## Ti2Sb2TeSe (space group Imm2), at 0.5 GPa
r2SCAN results
maximum distance from Te to its first-shell neighbors: 2.977 Å
volume change: -0.630 %

## carbon ditelluride (space group No. 60)
HSE06+D3 results
maximum distance from Te to its first-shell neighbors: 1.896 Å

## C8H8O2Te2 (space group P-1), -1% biaxial strain in the (001) plane
HSE06+D3 results
maximum distance from Te to its first-shell neighbors: 2.121 Å

## Zn3Hg2S4Te (space group Imm2), +1.6% biaxial strain in the (001) plane
r2SCAN results
maximum distance from Te to its first-shell neighbors: 2.787 Å
out-of-plane strain normal to (001): -2.131 %

## ZrSeTe (space group No. 11), at 8 GPa
r²SCAN+D3(BJ) results
maximum distance from Te to its first-shell neighbors: 2.836 Å
volume change: -16.35 %

## CuPtPTe₂ (space group No. 36)
r2SCAN results
maximum distance from Te to its first-shell neighbors: 2.729 Å

## AgTeS₂ (space group No. 31), +1% biaxial strain in the (010) plane
r2SCAN results
maximum distance from Te to its first-shell neighbors: 2.378 Å
out-of-plane strain normal to (010): -0.501 %

## ordered Be₂MgSe₀.₅Te₂.₅ (space group No. 8), at 1 GPa
r2SCAN results
maximum distance from Te to its first-shell neighbors: 2.757 Å
volume change: -1.806 %

## ordered GaTe₀.₂₅Se₀.₇₅ (space group No. 8), +0.8% uniaxial strain along [010]
r²SCAN+D3(BJ) results
maximum distance from Te to its first-shell neighbors: 2.633 Å
mean transverse strain ε_trans: -0.221 %

## BTe (space group No. 42)
r²SCAN+rVV10 results
maximum distance from Te to its first-shell neighbors: 2.303 Å

## ordered Bi₂S₁.₅Te₁.₅ (space group No. 8), +1.5% biaxial strain in the (0001) plane
r²SCAN+D3(BJ) results
maximum distance from Te to its first-shell neighbors: 3.035 Å
out-of-plane strain normal to (0001): -1.667 %

## TaZr₂S₅Te (space group No. 8), +1% biaxial strain in the (001) plane
r²SCAN+D3(BJ) results
maximum distance from Te to its first-shell neighbors: 2.904 Å
out-of-plane strain normal to (001): -0.559 %

## ordered AgSn₀.₅Si₀.₅Te₂ (space group No. 1), +4.5% uniaxial strain along [010]
PBEsol results
maximum distance from Te to its first-shell neighbors: 3.561 Å
mean transverse strain ε_trans: -1.564 %

## Al₅Sb₃Te₃ (space group No. 25)
HSE06 results
maximum distance from Te to its first-shell neighbors: 2.693 Å

## ZrW₃S₆Te₂ (space group No. 44), +2% uniaxial strain along [001]
r²SCAN+D3(BJ) results
maximum distance from Te to its first-shell neighbors: 2.743 Å
mean transverse strain ε_trans: -0.338 %

## BiSbP₂Te₆ (space group No. 8), -1.5% biaxial strain in the (100) plane
r²SCAN+D3(BJ) results
maximum distance from Te to its first-shell neighbors: 3.055 Å
out-of-plane strain normal to (100): 1.095 %

## TeSeO4 (space group Ima2), -1.5% biaxial strain in the (100) plane
r2SCAN results
maximum distance from Te to its first-shell neighbors: 2.225 Å
out-of-plane strain normal to (100): 0.143 %

## MnTlAgTe₂ (space group No. 22), at 2 GPa
HSE06 results
maximum distance from Te to its first-shell neighbors: 2.804 Å
volume change: -6.259 %

## ordered RbTe₀.₅Se₀.₅S₂ (space group No. 1), +2.4% uniaxial strain along [001]
HSE06 results
maximum distance from Te to its first-shell neighbors: 2.845 Å
mean transverse strain ε_trans: -0.839 %

## Pb4CdS2Te3 (space group Cm), at 1 GPa
r2SCAN results
maximum distance from Te to its first-shell neighbors: 3.763 Å
volume change: -2.635 %

## Cd2Hg3Se2TeS2 (space group Pm), at 1.5 GPa
r2SCAN results
maximum distance from Te to its first-shell neighbors: 2.807 Å
volume change: -2.817 %

## ordered CuSbSe₀.₇₅S₀.₂₅Te (space group No. 6), -2% biaxial strain in the (001) plane
r²SCAN+D3(BJ) results
maximum distance from Te to its first-shell neighbors: 2.612 Å
out-of-plane strain normal to (001): 1.675 %

## Cd₆S₂Se₃Te (space group No. 6), -0.8% uniaxial strain along [001]
r2SCAN results
maximum distance from Te to its first-shell neighbors: 2.797 Å
mean transverse strain ε_trans: 0.252 %

## Rb2Cu2STe (space group Amm2)
HSE06 results
maximum distance from Te to its first-shell neighbors: 2.453 Å

## W2TiS5Te (space group Cm), +1% biaxial strain in the (001) plane
HSE06+D3 results
maximum distance from Te to its first-shell neighbors: 2.783 Å
out-of-plane strain normal to (001): -0.855 %

## Zn₃Hg₃Se₄Te₂ (space group No. 8), +1.6% biaxial strain in the (100) plane
HSE06 results
maximum distance from Te to its first-shell neighbors: 2.809 Å
out-of-plane strain normal to (100): -1.633 %

## Co₂Au₂TeO₆ (space group No. 12), +3% biaxial strain in the (010) plane
r2SCAN results
maximum distance from Te to its first-shell neighbors: 1.990 Å
out-of-plane strain normal to (010): -2.055 %

## ordered GaAsSe₁.₅Te₁.₅ (space group No. 10), -1% uniaxial strain along [010]
r2SCAN results
remark: doubtful
maximum distance from Te to its first-shell neighbors: 2.906 Å

## BeCdHg4Zn2Te8 (space group Cm), at 2 GPa
r2SCAN results
maximum distance from Te to its first-shell neighbors: 2.835 Å
volume change: -4.157 %

## ordered Sn₀.₅Ge₀.₅S₀.₅Te₀.₅ (space group No. 6), +3% uniaxial strain along [010]
r²SCAN+rVV10 results
maximum distance from Te to its first-shell neighbors: 2.937 Å
mean transverse strain ε_trans: -1.153 %

## SnSeTe (space group C2/m), -0.5% biaxial strain in the (100) plane
PBEsol results
maximum distance from Te to its first-shell neighbors: 3.262 Å
out-of-plane strain normal to (100): 0.908 %

## Li₂RbTlTeSe (space group No. 6), -1.5% biaxial strain in the (001) plane
PBEsol results
maximum distance from Te to its first-shell neighbors: 2.898 Å
out-of-plane strain normal to (001): 0.872 %